First-principles data

[PBEsol on HSE06 geometries] ordered Hf0.5Zr0.5O2 (Pc), O-Ta pair (O_i–Ta_Hf), polar orthorhombic phase, Hf and Zr in alternate (001) planes, charge -2, spin 1/2, about C1 symmetry, nucleus: Zr with 7 O at 2.03 to 2.30 Å, 3.42 Å from the atom with the most spin (remark: hardly checked against measurements for such a metal; the isotropic part lacks core polarization): anisotropic component (A∥ − A_iso)/2 of the ⁹¹Zr hyperfine tensor = -0.06 MHz